formula	space group	case	method	remark	result
clean TiN(100) surface	-	Cl atom (bonded to Ti of the surface; one of 2 alike) of the adsorbed product of the step MoO2Cl* → MoO2* + Cl* (earlier: MoO2Cl2 dissociates at its bond to Cl), at a coverage of 0.86/nm²	PBEsol ΔSCF on r2SCAN+rVV10 geometries	its lab check passed, but had no case like this; the product may have lower forms	binding energy of the Cl 2p3/2 photoemission line (zero at the Fermi level, calibrated using one measured line) 197.91 eV
aqueous conversion of [Ca(OH)2(H2O)6] (distorted dodecahedral, singlet) to [Ca(OH)2(H2O)5] (capped trigonal prismatic, singlet)	-	any H2O consumed or released counted as liquid water	r2SCAN-D4/SMD//B3LYP-D4 with no outer waters	not checked against measurements	ΔG⦵ at 25 °C 6.5 kJ/mol
amorphous In-Ga-Zn-O (In:Ga:Zn = 1:2:1)	-	O atom (bonded to 1 In, 1 Ga and 1 Zn at 1.83 to 2.05 Å), sample 2, generated by quenching, no defect introduced	r2SCAN	such values missed their lab check; a learned potential made the glass	C_Q (e²qQ/h) of ¹⁷O 4.28 MHz; EFG tensor asymmetry 0.45
Lu6Ni2Sn	Immm	r2SCAN-optimized geometry with lattice parameters a < b < c	HSE06 + Boltzmann transport with a constant mean free path	the same calculation in r2SCAN missed its lab check	ordinary RH (B ∥ a, B → 0, 295 K) -27.9 ×10⁻¹⁰ m³/C; ordinary Hall effect (OHE) coefficient in a weak b-axis magnetic field at 295 K (negative for electrons) 5.01 ×10⁻¹⁰ m³/C; ordinary part of the weak-field Hall coefficient at 295 K for H//c (RH < 0 if electron-like) -8.99 ×10⁻¹⁰ m³/C; ordinary Hall coefficient R0 in the weak-field limit at 295 K, averaged over directions (negative for electron-like carriers) -10.6 ×10⁻¹⁰ m³/C
the aqueous oxidation of the Ge-H bond of Ge(GeH3)2(OH)-H (a cluster model of germanium) by H2O2	-	3 further explicit waters, etchant at 1 mol/L, one-step oxidation	LC-ωPBE-D3(BJ)/SMD//B3LYP-D4	this method missed its lab check; B3LYP-D4 and ωB97M-V disagree, so the saddle may be misplaced; ωB97M-V's barriers for Ge and SiGe are far above those from measured etch rates	activation free energy at 25 °C (largest rise from the reactants or any earlier minimum) 176.8 kJ/mol; log₁₀(k_TST/s⁻¹) per bond (25 °C, [etchant] = 1 M) -18.2
B-Ta2O5	C2/c	Ru interstitial	G₀W₀@r2SCAN + r2SCAN relaxation energies	a lower state may be missing; less sure for a partly filled d or f shell; a charge may not be stable; the host's gap is unsure; not converged with the cell's size; not checked against measurements	charge-state transition level (3+/2+) referenced to the VBM 2.19 eV
Ca-Mo co-doped m-ZrO2 (P21/c), 3.12 cat% Ca and 3.12 cat% Mo	-	no applied stress, one SQS realization with cell contents Zr30CaMoO64	r2SCAN	-	orientationally averaged static dielectric constant, clamped cell 20.9; lowest principal static dielectric constant at constant strain 16.9; ε2^S (static, ε1^S ≤ ε2^S ≤ ε3^S, principal values) 22.0; ε_max^S (static, largest principal value) 23.8
a-InGaZnO4 (low density, 5.53 g/cc)	-	Ga atom (bonded to 4 O; 3.51 Å from the defect) at an O vacancy holding one H (charge -1; as H on metal; the missing O was bonded to 4 In; nearest metals In at 1.9 Å, In at 2.0 Å, In at 2.5 Å, In at 2.7 Å and Ga at 3.6 Å)	LAK on r2SCAN geometries	such values missed their lab check; a learned potential made the glass; metals trap two of the electrons, and in HSE06 such forms are almost never as stable as charge +1; includes a lasting rearrangement of the glass	⁷¹Ga quadrupolar coupling constant C_Q -12.0 MHz
amorphous HfO2 with 6.7 OH per nm²	-	reaction [C4H10N]* + HfCp(NMe2)3 → NMe2* + [C4H10N]Hf(C5H5)(NMe2)2 (HfCp(NMe2)3 = (cyclopentadienyl)tris(dimethylamido)hafnium) at a full inhibitor layer of butylamine (bound by BuNH2 + OH* → C4H10N* + H2O; 4.2 per nm²), less one molecule per cell,, 1.19 nm² cell, gas at 10 Pa	transition-state theory on ωB97M-V//r2SCAN+rVV10	not checked against measurements; from a constrained structure, not a true saddle; one patch of a glass that a learned potential made; the constraint may raise the top; with estimated vibrations	kB T² d ln k/dT for the reaction from the adsorbed state at 250 °C 1.01 eV; decadic logarithm of the rate coefficient in s⁻¹ for reaction out of the adsorbed state at 250 °C -1.7; lg of the reactive collision probability at the surface at 250 °C -12.8
Ge-I	-	substitutional Li impurity, q = -3, off-site relaxation to a geometry resembling Li_i + neighboring vacancy	r2SCAN	rough, as its electronic state depends on the k-points	off-centre shift of lithium relative to the lattice site 4.53 angstrom
Al(C2H5)3Br* → Al(C2H5)2Br* + C2H5* on Al/Sc-terminated Al3Sc(111)	-	-	r2SCAN+rVV10//rev-vdW-DF2	this method puts whole depositions too far uphill	ΔE of reaction with adsorbates at infinite separation -0.74 eV
gas-phase reaction AlCl2(OtBu) → AlCl2(OH) + Me2C=CH2	-	-	ωB97M(2)//PBE0-D3(BJ)	not checked against measurements	enthalpy of activation at 298 K (one step) 234.1 kJ/mol
wurtzite ZnO	P63mc	substitutional C on the O site, charge +1, spin 3/2, about C3v symmetry, nucleus: Zn with 3 O at 1.93 to 1.94 Å and 1 C at 2.14 Å, 2.14 Å from the atom with the most spin, mean of 3 alike	DD-PBE0 on HSE06 geometries	this charge is never the stable one	⁶⁷Zn electric quadrupole coupling e²qQ/h 32.7 MHz; N↑ − N↓ in the atom's Voronoi cell 0.111 electrons
Ru	P63/mmc	free-standing 1.88 nm thick (10-10) film, 16 atomic layers, both faces Ru-terminated and cut 0.78 Å above the next layer, 300 K, current along [0001]	PBEsol on rescaled r2SCAN geometries	not checked against measurements; functionals differ widely on its moments	ballistic conductance per unit width 27.4 G₀/nm; ballistic conductance normalised to cross-sectional area 1.14 ×10¹⁵ S/m²; ballistic conductance per area normalized to the bulk value 0.671; fraction of bulk conductivity at the same constant scattering time 0.422; majority-spin ballistic conductance fraction G_maj/(G_maj + G_min) 52 %
the reaction Ir(MeCp)(chd)* → Ir(chd)* + (MeCp)* on Ir(111) precovered with 3.7 NH per nm²	-	1.61 nm² cell, chd: 1,3-cyclohexadiene	harmonic transition-state theory on RPBE//rev-vdW-DF2	the search may have missed a lower arrangement of the layer; any barrier to entering the layer is left out; DFT didn't follow the whole path; may be too fast, as any rise to the separated fragments isn't counted	log10 of the unblocked reaction probability per gas-surface encounter at 300 °C (no blocking by the layer) -23.0
clean W(110)	-	bis(ethylcyclopentadienyl)ruthenium adsorbed on a full inhibitor layer of butanal (bound by butanal → C4H7O* + ½ H2; 4.0 per nm²), less one molecule per cell,, simulation cell cross-section 1.48 nm²	optB88-vdW//r2SCAN+rVV10	not checked against measurements	E_ads of the molecule (negative = bound) -1.10 eV
α-Zr	P63/mmc	DFT-r2SCAN optimised crystal structure	r2SCAN	-	Sharvin conductance per unit area through the (0001) plane 0.598 ×10¹⁵ S/m²; Sharvin conductance per unit area through the (10-10) plane 0.473 ×10¹⁵ S/m²; Sharvin conductance per unit area through the (11-20) plane 0.488 ×10¹⁵ S/m²; Sharvin conductance per unit area through the (10-11) plane 0.510 ×10¹⁵ S/m²
a-SiCN:H (21 at.% H, Si46N32C26H28)	-	one H2 molecule, at the bottleneck of a single glass model, ring made of 11 Si, 5 C and 6 N, centered 1.87 Å from the nearest atom of the undeformed glass, closest gas–glass pair H–H at 1.88 Å	r2SCAN on r2SCAN+rVV10 geometries	not checked against measurements; the glass is a bond-switching model; for the intact gas, which may also react with the glass	overall permeation barrier along the optimal minimum-energy path (MEP) through the glass, referenced to the isolated gas species 0.32 eV; overall diffusion barrier along the optimal minimum-energy path (MEP) through the glass, referenced to the lowest-energy site 0.37 eV
amorphous In-Ga-Zn-O (In:Ga:Zn = 3:2:1)	-	O atom (bonded to 1 In, 1 Ga and 1 Zn; 3.60 Å from the defect) at an O vacancy holding one H (charge +1; as H on metal; the missing O was bonded to 2 In and 1 Zn; nearest metals In at 1.9 Å, Zn at 2.3 Å, In at 2.6 Å, Ga at 2.9 Å and Ga at 3.3 Å)	HSE06 on r2SCAN geometries	such values missed their lab check; a learned potential made the glass; includes a lasting rearrangement of the glass	C_Q (e²qQ/h) of ¹⁷O 4.14 MHz
electron-induced dipolar dissociation of gaseous PCl2Br into Br⁻ and PCl2⁺	-	-	B2GP-PLYP-D3(BJ)//ωB97X-D3(BJ)	not checked against measurements	reaction threshold energy from thermochemistry at 0 K 7.92 eV
regular Al-O bond near the interface of Al2O3 on As-terminated In0.5Ga0.5As(001)	-	1.0 Å into the amorphous Al2O3 from interface 1, the upper As-terminated (001) face of In0.5Ga0.5As against Al2O3, total charge 0, reaction: Al-O + H2O → Al-OH + H-O	HISS	one path at one site in one model; the bonds that change differ from those named; the reactants have a lower arrangement; not checked against measurements	ΔE‡ (forward) 1.09 eV; reaction energy -1.81 eV
one potassium atom on an unsupported 1H-MoSe2 monolayer with a pair of selenium vacancies stacked directly above one another in the two faces	-	-	HSE06+rVV10 on r2SCAN+rVV10 geometries	not checked against measurements; the highest hop lies on one face, not in the crossing; assumes that the spin changes freely	Eb for penetration through the sheet, from the landing site 3.69 eV
gas-phase reaction Ir(Me-amd)(C2H4)2 + NH3 → Ir(NH2)(C2H4)2 + HMe-amd	-	Me-amd: N,N'-dimethylacetamidinato	transition-state theory on ωB97M-V//PBE0-D3(BJ)	not checked against measurements; the saddle lies below the separated products; the reactants first form a complex; the barrier from the reactants' complex may be much higher	common logarithm of the pseudo-unimolecular rate constant in s⁻¹ at 200 °C with the co-reactant at 100 Pa -6.8; common logarithm of the pseudo-unimolecular rate constant in s⁻¹ at 300 °C with the co-reactant at 100 Pa -4.0; common logarithm of the pseudo-unimolecular rate constant in s⁻¹ at 400 °C with the co-reactant at 100 Pa -2.1
one Xe atom on free-standing monolayer h-BN with a ten-atom hole (two fused rings) whose 8 rim atoms each carry one H	-	penetration transition state, optimized defect has two distinct faces, one denoted upper	r2SCAN+rVV10	within the noise	ω_max of the guest (harmonic, fixed sheet) 93 cm-1; 2nd highest harmonic normal-mode frequency of the guest with all host atoms fixed 71 cm-1; real wavenumber along the path with the sheet held still 12 cm-1